Calculated properties

[r²SCAN+rVV10] TiN(111) capped by a complete NH layer at the positions of the next N layer, band of the antisymmetric Ti-N stretch of NH bonded to three Ti (mixed with the Ti-N stretch of NH bonded to three Ti; 19 modes per cell), cell covering 0.9 square nanometres (remark: not checked against measurements; an idealized termination; less sure, as it couples to atoms that were held): infrared intensity (per cell, field normal to the surface) = 0.0 km/mol
[LAK on r²SCAN geometries] a-InGaZnO (In:Ga:Zn = 2:3:1), In atom (bonded to 5 O; to 6 O without the defect; 2.83 Å from the defect) at an O vacancy with one H 3.4 Å away (charge -1; as H on metal; the missing O was bonded to 2 In, 1 Ga and 1 Zn; the metals nearest to the vacant site are In at 1.5 Å, In at 1.8 Å, In at 2.6 Å, In at 2.8 Å and Ga at 3.4 Å) (remark: such values missed their lab check, which had only other elements; a learned potential made the glass; metals trap two of the electrons, and in HSE06 such forms are almost never as stable as charge +1): quadrupole coupling C_Q of ¹¹⁵In = -219 MHz
[DFT (PBEsol)] Ru (P6_3/mmc), Sb randomly substituted for Ru, concentration of 12.0 per 100 host sites: shortest distance from Sb to the nearest Sb = 2.83 Å, shortest distance from Sb to the nearest Ru = 2.56 Å, shortest distance from Ru to the nearest Ru = 2.50 Å
[r2SCAN meta-GGA] C-type Sc2O3, (Zr_Sc–N_O) defect complex, defect charge -2, Sc site with CN = 6, host d(Sc–O) = 2.08–2.16 Å (remark: such values missed their lab check): initial-state O 1s binding-energy shift from the perfect crystal (mean over 2 atoms 3.4 Å from the defect's centre) = -0.39 eV, initial-state O 1s binding-energy shift from the perfect crystal (one atom 3.8 Å from the defect's centre) = -0.37 eV, initial-state O 1s binding-energy shift from the perfect crystal (one atom 4.1 Å from the defect's centre) = -0.34 eV